r2SCAN run on ordered Zn4Al0.5Ga0.5 (C2/m, #12) finished: shortest distance from Zn to its first shell of neighbours = 2.628 Å, longest distance from Zn to its first shell of neighbours = 2.854 Å
r2SCAN run on AuZn5 (P21/m, #11) finished: shortest distance from Zn to its first shell of neighbours = 2.590 Å, longest distance from Zn to its first shell of neighbours = 3.019 Å
HSE06 run on Cd3Zn2Te4Se (Cm) finished: shortest distance from Zn to its first shell of neighbours = 2.494 Å, longest distance from Zn to its first shell of neighbours = 2.691 Å
r2SCAN run on HgZn3SSe3 (Cm, #8) finished: shortest distance from Zn to its first shell of neighbours = 2.341 Å, longest distance from Zn to its first shell of neighbours = 2.481 Å
r2SCAN run on KNaZn3O4 (Cm, #8) finished: shortest distance from Zn to its first shell of neighbours = 1.895 Å, longest distance from Zn to its first shell of neighbours = 2.047 Å
r2SCAN run on Ca2ZnSb2 (C2/m) finished: shortest distance from Zn to its first shell of neighbours = 2.686 Å, longest distance from Zn to its first shell of neighbours = 3.121 Å
HSE06 run on Zn4SiGe3O12 (Cm, #8) finished: shortest distance from Zn to its first shell of neighbours = 1.950 Å, longest distance from Zn to its first shell of neighbours = 1.980 Å
r2SCAN run on ZnN6 (C2, #5) finished: shortest distance from Zn to its first shell of neighbours = 1.974 Å, longest distance from Zn to its first shell of neighbours = 2.040 Å
HSE06 run on Pb2CdZnSe4 (Pm) finished: shortest distance from Zn to its first shell of neighbours = 2.487 Å, longest distance from Zn to its first shell of neighbours = 2.521 Å